First-principles data

[PBEsol] KSrBrI2 (Cmcm): GH = 7.01 GPa, E_Hill = 18.29 GPa, Poisson's ratio (Hill) = 0.305
[MACE-MPA-0 (machine-learned potential)] antiperovskite Ba3SnO (Pm-3m, no. 221): GH = 24.14 GPa, E_Hill = 60.39 GPa, second-order elastic constant C11 = 73.85 GPa, second-order elastic constant C12 = 23.67 GPa, second-order elastic constant C44 = 23.53 GPa, Poisson's ratio (Hill) = 0.251
[HSE06] Cu3Sc2InO6 (C2/m, no. 12): GH = 45.02 GPa, E_Hill = 122.2 GPa, alloy formation enthalpy from the R-3m parent compounds CuInO2 and CuScO2 = 18.07 meV atom⁻¹, Poisson's ratio (Hill) = 0.357, longitudinal wave velocity of the polycrystalline aggregate = 6.255 km/s, vt (polycrystal) = 2.948 km/s
[MACE-MPA-0 (machine-learned potential)] Co2NiAl5 (R-3m): GH = 47.61 GPa, E_Hill = 126.7 GPa, second-order elastic constant C11 = 207.0 GPa, second-order elastic constant C12 = 111.2 GPa, second-order elastic constant C13 = 74.98 GPa, second-order elastic constant C33 = 194.4 GPa
[PBEsol] SrSi7P10 (P1): GH = 33.46 GPa, E_Hill = 83.50 GPa, Poisson's ratio (Hill) = 0.248
[PET-OMat-S (machine-learned potential)] BaAsP2 (P-1, no. 2): GH = 20.96 GPa, E_Hill = 53.33 GPa, maximum phonon frequency at Γ (simulation cell) = 411.4 1/cm, alloy formation enthalpy from the C2/m parent compounds BaP3 and BaAs3 = 12.10 meV atom⁻¹, Poisson's ratio (Hill) = 0.272, longitudinal wave velocity of the polycrystalline aggregate = 3.952 km/s
[r2SCAN] Ca2Pd3Pt3Al4 (Cmmm): GH = 65.40 GPa, E_Hill = 168.2 GPa, Poisson's ratio (Hill) = 0.286, longitudinal wave velocity of the polycrystalline aggregate = 5.048 km/s, vt (polycrystal) = 2.764 km/s, Debye temperature ΘD from the average sound velocity = 352.3 K
[SevenNet-0 (machine-learned potential)] HfIrCoAl (I-4m2, no. 119): GH = 9.49 GPa, E_Hill = 28.00 GPa, second-order elastic constant C11 = 201.3 GPa, second-order elastic constant C12 = 182.6 GPa, second-order elastic constant C44 = 9.59 GPa, Poisson's ratio (Hill) = 0.475
[SevenNet-0 (machine-learned potential)] Ba5SrS5O (Cm, no. 8): GH = 20.26 GPa, E_Hill = 49.21 GPa, maximum phonon frequency at Γ (simulation cell) = 254.8 1/cm, alloy formation enthalpy from the C2/m parent compounds Ba5SrO6 and Ba5SrS6 = 47.13 meV atom⁻¹, Poisson's ratio (Hill) = 0.214, longitudinal wave velocity of the polycrystalline aggregate = 3.626 km/s
[PET-OMat-S (machine-learned potential)] InSn3Se4 (P4/mmm, no. 123): GH = 20.64 GPa, E_Hill = 53.91 GPa, second-order elastic constant C11 = 74.34 GPa, second-order elastic constant C12 = 48.83 GPa, second-order elastic constant C13 = 17.23 GPa, second-order elastic constant C33 = 100.9 GPa
[PET-OMat-S+D3(BJ) (machine-learned potential)] Ga2In2P3As (Cmm2, no. 35): GH = 35.23 GPa, E_Hill = 90.33 GPa, Poisson's ratio (Hill) = 0.282, empirically predicted hardness HV = 5.319 GPa, longitudinal wave velocity of the polycrystalline aggregate = 4.943 km/s, vt (polycrystal) = 2.723 km/s
[MACE-MPA-0 (machine-learned potential)] YZrCu4Si4 (P4/mmm, no. 123): GH = 69.76 GPa, E_Hill = 177.8 GPa, second-order elastic constant C11 = 209.4 GPa, second-order elastic constant C12 = 67.89 GPa, second-order elastic constant C13 = 98.04 GPa, second-order elastic constant C33 = 243.8 GPa
[PET-OMat-S (machine-learned potential)] Ba3SnCl2 (Immm): GH = 10.04 GPa, E_Hill = 25.45 GPa, Poisson's ratio (Hill) = 0.268, longitudinal wave velocity of the polycrystalline aggregate = 2.741 km/s, vt (polycrystal) = 1.543 km/s, Debye temperature ΘD from the average sound velocity = 150.1 K
[EAM (force field)] Fe3Ni7 (C2/m, no. 12): GH = 147.9 GPa, E_Hill = 377.5 GPa, Poisson's ratio (Hill) = 0.276, longitudinal wave velocity of the polycrystalline aggregate = 7.196 km/s, vt (polycrystal) = 4.005 km/s, Debye temperature ΘD from the average sound velocity = 608.1 K
[PET-OMat-S (machine-learned potential)] wurtzite AlAs (P63mc): GH = 40.38 GPa, E_Hill = 100.9 GPa, second-order elastic constant C11 = 126.2 GPa, second-order elastic constant C12 = 45.26 GPa, second-order elastic constant C13 = 30.14 GPa, second-order elastic constant C33 = 139.3 GPa; vs experiment: AlAs (F-43m): shear modulus 44 GPa, Young's modulus 116 GPa
[PBEsol] La2NSeF (C2/m, no. 12): GH = 30.32 GPa, E_Hill = 78.42 GPa, Poisson's ratio (Hill) = 0.293, longitudinal wave velocity of the polycrystalline aggregate = 4.142 km/s, vt (polycrystal) = 2.241 km/s
[r2SCAN] Rb2Ag2HfTe4 (C222, no. 21): GH = 9.89 GPa, E_Hill = 25.46 GPa, Poisson's ratio (Hill) = 0.287, longitudinal wave velocity of the polycrystalline aggregate = 2.432 km/s, vt (polycrystal) = 1.330 km/s, Debye temperature ΘD from the average sound velocity = 134.4 K
[PET-OMat-S+D3(BJ) (machine-learned potential)] In2AlGa2As4Sb (Cm): GH = 30.79 GPa, E_Hill = 78.58 GPa, maximum phonon frequency at Γ (simulation cell) = 351.2 1/cm, alloy formation enthalpy from the Imm2 parent compounds In2Ga3As4Sb and In2Al3As4Sb = -2.593 meV atom⁻¹, Poisson's ratio (Hill) = 0.276, empirically predicted hardness HV = 4.650 GPa
[PET-OMat-S (machine-learned potential)] Zr6Al2GaN3 (C2/m, no. 12): GH = 61.94 GPa, E_Hill = 159.0 GPa, maximum phonon frequency at Γ (simulation cell) = 507.0 1/cm, alloy formation enthalpy from the R-3m parent compounds Zr2GaN and Zr2AlN = 4.830 meV atom⁻¹, Poisson's ratio (Hill) = 0.284, longitudinal wave velocity of the polycrystalline aggregate = 5.856 km/s
[MACE-MPA-0 (machine-learned potential)] HfMoZr4N6 (Pm): GH = 113.8 GPa, E_Hill = 297.2 GPa, maximum phonon frequency at Γ (simulation cell) = 485.6 1/cm, Poisson's ratio (Hill) = 0.305, longitudinal wave velocity of the polycrystalline aggregate = 6.943 km/s, vt (polycrystal) = 3.675 km/s
[MACE-MPA-0 (machine-learned potential)] Ag2HgGeS2Te2 (C2, no. 5): GH = 10.98 GPa, E_Hill = 29.97 GPa, Poisson's ratio (Hill) = 0.365, longitudinal wave velocity of the polycrystalline aggregate = 2.949 km/s, vt (polycrystal) = 1.361 km/s, Debye temperature ΘD from the average sound velocity = 149.8 K
[MACE-MPA-0 (machine-learned potential)] Cd2Hg4Zn6Te5Se7 (C2, no. 5): GH = 17.13 GPa, E_Hill = 45.42 GPa, maximum phonon frequency at Γ (simulation cell) = 194.3 1/cm, alloy formation enthalpy from the Pmm2 parent compounds CdHg2Zn3Se6 and CdHg2Zn3Te6 = 9.666 meV atom⁻¹, Poisson's ratio (Hill) = 0.326, longitudinal wave velocity of the polycrystalline aggregate = 3.290 km/s
[HSE06] RbLiCdTe2 (I-4m2): GH = 9.19 GPa, E_Hill = 23.68 GPa, second-order elastic constant C11 = 45.20 GPa, second-order elastic constant C12 = 5.58 GPa, second-order elastic constant C13 = 9.20 GPa, second-order elastic constant C33 = 30.55 GPa
[PBEsol] alpha-quartz silica: GH = 39.49 GPa, E_Hill = 81.96 GPa, second-order elastic constant C11 = 75.01 GPa, second-order elastic constant C12 = 2.90 GPa, second-order elastic constant C13 = 5.71 GPa, second-order elastic constant C33 = 88.44 GPa; vs experiment: shear modulus 45.6 GPa (quartz, isotropic polycrystalline average), Young's modulus 76 GPa (quartz, single crystal, whisker, tensile along whisker axis), C11 86.8 GPa (quartz, trigonal, single crystal, 298 K), C12 6.7 GPa (α (trigonal), single crystal, 298 K), C13 11.91 GPa (alpha quartz, single crystal), C33 105.75 GPa (quartz, trigonal, single crystal, 298 K)